Calculated properties

We ran B2GP-PLYP-D3(BJ)//ωB97X-D3(BJ) on the gas-phase dissociative ionization e⁻ + SnCl2(NCMe) → SnCl2 + MeCN⁺ + 2 e⁻ (NCMe: acetonitrile) (remark: not checked against measurements) and found that its 0 K thermochemical limit for the reaction is 12.69 eV.
We ran LAK on r2SCAN geometries on a Ga atom (bonded to 4 O at 1.78 to 1.92 Å) in reduced-density amorphous InGaZnO4 (ρ = 5.24 g cm⁻³) (pristine, quenched model 4) (remark: such values missed their lab check; a learned potential made the glass) and found that its NQCC C_Q for Ga-71 is -26.5 MHz.
When an isolated pair of neutral Re and Bi atoms (lowest electronic state found, relative to the separate atoms) is calculated with scalar-relativistic ωB97M-V (remark: not checked against measurements; lacks spin-orbit coupling, which matters here), the interatomic potential at 1.2 Å is 155.4 eV, the interatomic potential at 1.3 Å is 102.8 eV, the interatomic potential at 1.4 Å is 68.54 eV, the interatomic potential at 1.5 Å is 46.18 eV, the interatomic potential at 1.6 Å is 30.33 eV and the interatomic potential at 1.8 Å is 11.67 eV.
When the gas-phase reaction Al(Me-amd)(CH3)2 → Al(CH3NC(CH2)NCH3)(CH3) + CH4 (Me-amd: N,N'-dimethylacetamidinate) is calculated with RPBE//PBE0-D3(BJ) (remark: the same calculation in ωB97M-V missed its lab check on main-group barriers), the enthalpy barrier at 298 K for one step is 245.8 kJ mol⁻¹.
We ran r2SCAN-D4//ωB97X-D3(BJ) on the gas-phase dissociative ionization e⁻ + AsMe2 → AsMe⁺ + CH3 + 2 e⁻ (remark: not checked against measurements) and found that its 0 K thermochemical limit for the reaction is 11.10 eV.
We ran RPBE//r2SCAN+rVV10 on initially bare NiSi(010), in the setting Pnma, whose b is the shortest axis, after adsorbing 21.3 H per nm² (1.13 nm² cell) (remark: a rebuilt layer, which a real surface needn't reach; the starting surface has a lower form) and found that its Φ is 4.50 eV and its Φ(modified) − Φ(unmodified) is -0.05 eV.
We ran r2SCAN+rVV10 on a C atom (in C11H24HfN3; bonded to 3 H and N; one of 6 alike) of reacted HfCp(NMe2)3 (turned into C11H24HfN3 (with H from the slab, on O)) on hydroxylated monoclinic ZrO2(-111) surface (4.5 bridging OH/nm²) (θ = 0.75 nm⁻²) (remark: other products may be lower) and found that its C–H bond length is 1.10 Å, its C–N bond length is 1.45 Å and its height above the topmost non-hydrogen atom of the adsorbate-free surface is 1.8 Å.
When the reaction H(g) → H(surface) on H/Si(111), coverage 5.2 H nm⁻², adsorbed on the clean 2×2 adatom/rest-atom reconstruction (surface unit cell of 1.53 nm²) is calculated with rev-vdW-DF2//r2SCAN+rVV10 (remark: r2SCAN+rVV10 missed its lab check on metals; a rebuilt layer, which a real surface needn't reach), the average reaction energy from zero to this coverage is -3.26 eV.
We ran r2SCAN + Boltzmann transport with a constant mean free path on NaCu4S4 (space group #164) (at the r2SCAN equilibrium geometry) (remark: not checked against measurements) and found that its transverse orbital magnetoresistance ratio averaged over three axes for field times mean free path of 100 T nm is 1.0 %, its transverse orbital magnetoresistance ratio averaged over three axes for field times mean free path of 1000 T nm is 45 %, its longitudinal orbital MR ratio [ρ(B) − ρ(0)]/ρ(0) at Bℓ = 100 T nm, three-axis mean is 1.6 % and its longitudinal orbital MR ratio [ρ(B) − ρ(0)]/ρ(0) at Bℓ = 1000 T nm, three-axis mean is 34 %.
We ran r2SCAN+rVV10 on tetragonal (P42/nmc) Hf0.5Zr0.5O2 with Pb on 9.38% of the cation sites and compensating vacancies on 4.69% of the O sites (stress-free, one quasi-random Zr15Hf14Pb3O61 cell) (remark: the tetragonal cell is distorted, and is tetragonal only on average) and found that its mean net Bader charge of Pb is 1.40 e, its mean net Bader charge of Hf is 2.72 e, its mean net Bader charge of Zr is 2.69 e and its mean net Bader charge of O is -1.35 e.
We ran B3LYP-D4/C-PCM on the first transition state in the aqueous cleavage of the Al-N bond of Al(OH)2(H2O)-NHAl(OH)2(H2O) (a cluster model of AlN) by HF2⁻ with NH4⁺ (3 further explicit waters, etchant at 1 mol/L, its parts already together, a path on which the metal first binds the new group; at this point: Al-F forms and H transfer) and found that its Al–N distance to the leaving group is 1.887 Å, its magnitude of the imaginary vibrational frequency is 129 1/cm, its forming Al–F bond distance is 2.732 Å and its forming bond–leaving group bond angle is 85 deg.
When a Pd_Ga center in monoclinic gallium sesquioxide (lowest-energy structure taken separately for each charge) is calculated with HSE (remark: the supercell may bias an open shell's anisotropy; not checked against measurements), the lowest eigenvalue of the elastic dipole tensor in charge state -1, with the Fermi level at the VBM (positive for lattice expansion) is 8.7 eV, the second-largest principal value of the elastic dipole tensor P_ij at q = -1 with the Fermi level at the valence band edge (positive sign for expansion) is 10.3 eV and the largest elastic dipole eigenvalue at charge -1, Fermi energy at the valence-band maximum (positive if the lattice expands) is 11.7 eV.
When trimethoxy(propyl)silane adsorbed on bare C54-TiSi2(001) (1.57 nm² cell) is calculated with r2SCAN+rVV10 (remark: a lower, reacted state exists; includes a rearrangement of the surface; the slab has a lower form), the difference in cell dipole moment, after minus before adsorption (positive if its positive end points outward) is 0.37 e Å, the work function change upon adsorption is -0.43 eV, the ZPE correction to E_ads is 0.01 eV and the harmonic ΔS of adsorption at 250 °C and 1 bar is -251 J/(mol K).
When gaseous SOI2⁻ (doublet, anion of: diiodooxosulfur) is calculated with ωB97X-D3(BJ), the harmonic vibrational wavenumber (mode 1 of 6, in increasing order) is 75 1/cm, the harmonic vibrational wavenumber (mode 2 of 6, in increasing order) is 79 1/cm, the harmonic vibrational wavenumber (mode 3 of 6, in increasing order) is 120 1/cm, the harmonic vibrational wavenumber (mode 4 of 6, in increasing order) is 131 1/cm, the harmonic vibrational wavenumber (mode 5 of 6, in increasing order) is 318 1/cm and the harmonic vibrational wavenumber (mode 6 of 6, in increasing order) is 1195 1/cm.
When CH2NH/CoAl(110) with mixed Al/Co termination is calculated with rev-vdW-DF2 (remark: this method missed its lab check on binding energies), the Gibbs adsorption energy within the harmonic approximation at 200 °C and 10 Pa is -0.69 eV, the Gibbs adsorption energy within the harmonic approximation at 300 °C and 10 Pa is -0.41 eV and the Gibbs adsorption energy within the harmonic approximation at 400 °C and 10 Pa is -0.13 eV.
We ran optB88-vdW//rev-vdW-DF2 on Al(N(CH3)2)3* + TaBr5* → Al(N(CH3)2)3Br* + TaBr4* on the Al-terminated Al3Ta(110) surface (remark: this method puts whole depositions too far uphill) and found that its reaction energy E_rxn, non-interacting separate adsorbates is -0.81 eV.
We ran LAK + Landauer transport on silicon substituted on the Cu sublattice at the symmetric (112)[1-10] tilt grain boundary in θ-CuAl2 (areal solute density 1.21 atoms/nm²) (remark: the same calculation in r2SCAN missed its lab check on pure metals' clean boundaries; may include another fault beside the boundary; a lower structure may exist; the solute hardly binds there; the solute's site lies off the boundary plane; may not be converged) and found that its ΔRA relative to the clean boundary is 0.070 fΩ m², its specific resistance (resistance × area) is 0.682 fΩ m², its average electron reflection coefficient is 39.9 % and its G/A (Landauer) is 0.5855 ×10¹⁵ S/m².
We ran r2SCAN+rVV10//rev-vdW-DF2 on the dissociation step *Co(CH2CHCH2)(CO) → *Co(CH2CHCH2) + *CO on the (0001) facet of Co (remark: the same calculation in rev-vdW-DF2 missed its lab check) and found that its intrinsic activation energy of the surface step, from the adsorbed reactant is 0.26 eV.
We ran PBE0-D3(BJ) on r2SCAN+rVV10 geometries on the reaction Si-H + HBr → Si-Br + H2 of one molecule with one Si-H bond in hydrogenated amorphous silicon nitride (a-SiN:H, 20 at.% H, Si44N62H26 supercell) (a single 1.48 Å bond taken as typical, Si under attack has 2 Si–H and 2 Si–N bonds, leaving H is bonded to 1 Si) (remark: the glass is a bond-switching model) and found that its theoretical E_LUMO − E_HOMO at Γ for the starting cell without the molecule is 5.71 eV, its theoretical zone-centre energy gap of the cell before the neighbouring molecule reacts is 5.45 eV, its theoretical Γ-point band gap of the cell at the transition state is 5.23 eV and its theoretical cell bandgap at the Γ point after the reaction is 5.39 eV.
We ran transition-state theory on optB88-vdW//r2SCAN+rVV10 on tetrakis(ethylmethylamido)hafnium adsorbed on a full inhibitor layer of acetylacetone (enol) (bound by Hacac → C5H7O2* + ½ H2; 2.7 per nm²), less one molecule per cell, on bare Cu(111) (1.48 nm² cell) (remark: not checked against measurements; with estimated vibrations) and found that its Arrhenius activation energy for molecular desorption (250 °C) is 1.32 eV, its log10 of the rate coefficient for molecular desorption in s⁻¹ at 150 °C is 4.7, its log10 of the rate coefficient for molecular desorption in s⁻¹ at 250 °C is 7.7 and its log10 of the rate coefficient for molecular desorption in s⁻¹ at 350 °C is 9.8.
When a substrate-free Hf0.5Zr0.5O2 film 5 cation layers thick, cut parallel to the (210) plane of the antipolar Pbca crystal (indexed with a = 10.0 Å, b = 5.2 Å, c = 5.1 Å, alternating Hf/Zr layers, no adsorbates) is calculated with r2SCAN+rVV10 (remark: not checked against measurements), the mean cation–O bond length for 2-coordinate O on the lower-vacuum-level side is 2.00 Å, the average Bader charge of 2-fold cation-coordinated oxygen at the lower-vacuum-level surface is -1.25 e, the mean cation–O bond length for 3-coordinate O on the lower-vacuum-level side is 2.11 Å and the average Bader charge of 3-fold cation-coordinated oxygen at the lower-vacuum-level surface is -1.32 e.
When MgO (halite structure) ((001) film clamped to the lattice of VN, space group I4/mmm, pseudocubic axes a ≤ b, single domain at 0 K and fixed strain) is calculated with GGA-PBEsol (remark: not checked against measurements; r2SCAN+rVV10 misses the rise in permittivity seen in real (Be,Mg)O films), the orientationally averaged static dielectric constant is 10.1, the out-of-plane static dielectric constant is 15.5, the static dielectric constant ε_0 in the a direction is 7.40, the b-axis static k value is 7.40 and the zero-frequency relative permittivity for E ∥ c is 15.5.
When a short-circuited Zr(0001)/wurtzite Al0.75Sc0.25N(0001)/Zr(0001) capacitor (8-cation-layer film, minority cations ordered in zigzag chains, hcp-Zr electrodes strained to the film lattice, monodomain) is calculated with PBEsol with a finer k-mesh on r2SCAN+rVV10 geometries (remark: the same calculation in r2SCAN+rVV10 missed its lab check; an interface reacted; includes any change in the interface's bonding), the Φ_n(P away from electrode) − Φ_n(P toward electrode) is -0.82 eV.
When the gas-phase reaction SeH(iPr) → SeH + iPr is calculated with CCSD(T)//PBE0-D3(BJ), the bond dissociation enthalpy (BDE) at 298 K is 259.6 kJ mol⁻¹.
We ran RPBE on rescaled r2SCAN geometries on a freestanding (111) thin film (t = 0.67 nm) of iridium (Ir) (space group #225) (3 atomic layers thick, top surface covered by an ordered chlorine overlayer at 7.8 atoms nm⁻², T = 300 K, current ∥ [1-21]) (remark: not checked against measurements; the adsorbed atoms are so close that they probably repel and overlap) and found that its width-normalised ballistic conductance for a chemical potential shift of -0.2 eV is 14.2 G₀/nm, its width-normalised ballistic conductance for a chemical potential shift of -0.1 eV is 14.4 G₀/nm, its width-normalised ballistic conductance for a chemical potential shift of +0.1 eV is 14.5 G₀/nm and its width-normalised ballistic conductance for a chemical potential shift of +0.2 eV is 14.8 G₀/nm.
When the reaction Hf(GeH3)Cl3⁺(g) → Hf(GeH3)Cl2⁺(g) + Cl(g) is calculated with ωB97M-V//ωB97X-D3(BJ) (remark: not checked against measurements), the D(0 K) is 3.81 eV.
When gaseous CoCl(NH2) (name: amidochlorocobalt) is calculated with binary-encounter-Bethe (BEB) theory on Hartree-Fock orbitals with an ωB97M-V threshold (remark: not checked against measurements; Hartree-Fock's electronic state may differ from DFT's), the peak electron-impact TICS is 8.64 Å² and the position of the maximum in the electron ionisation cross-section is 79 eV.
When monoclinic (P21/c) HfO2 with La on 12.5% of the cation sites and compensating vacancies on 3.12% of the O sites, with the dopants clustered on neighbouring sites (Hf28La4O62 cell at its equilibrium lattice parameters) is calculated with r2SCAN+rVV10, the monoclinic β angle is 97.3 deg and the average volume per cation is 35.62 Å³.
When MeSO3H adsorbed on TiN(111), with a full layer of O in the places of the next N (molecular adsorbate, areal density 1.08 nm⁻²) is calculated with rev-vdW-DF2 (remark: not checked against measurements; an idealized termination; at best metastable, as a reacted form is lower in r2SCAN+rVV10; a bond of the surface opens), the binding energy to the surface (negative if bound) is -0.80 eV.
We ran r2SCAN+rVV10 on F2(ads) on β-Si3N4(0001), surface termination 6.0 NH2/nm² + 6.0 NH/nm² (coverage 0.67 per nm², reacted: split into NH2F (with NH2 from the surface, unbound) and F (on Si), 1 F-F bond opened) (remark: not checked against measurements) and found that its ΔE_ads, reactive, from the gas phase (exothermic < 0) is -4.14 eV.
When a vacant In lattice site in zinc-blende indium monoarsenide (charge state -3, free-carrier scattering neglected) is calculated with HSE06 (partly with r2SCAN force constants) + T-matrix and Boltzmann transport (remark: the same calculation in r2SCAN missed its lab check on dopants that give free carriers; the defect's scattering is probably a little low; from a small supercell, whose images affect the defect strongly; a lower structure may have been missed; this charge state may not be the stable one), the defect concentration at which κ_latt(300 K) is 10% below its defect-free value is 2.5e+18 per cm³ and the defect concentration at which κ_latt(300 K) is 50% below its defect-free value is 3.7e+19 per cm³.
We ran HSE on interstitial H near the interface of nitrided SiO2 on 4H-SiC(11-20) (5.3 Å into the 4H-SiC from interface 2, bonded to 1 C + 1 Si at charge +1, bonded to 4 Si at charge -1) (remark: one site in one model) and found that its total spin magnetization in charge state +1 is 0.00 Bohr magnetons, its closest-neighbor bond length of the H atom, to C, charge state +1 is 1.11 Å and its IAO charge of the H atom, charge state +1 is 0.26 e.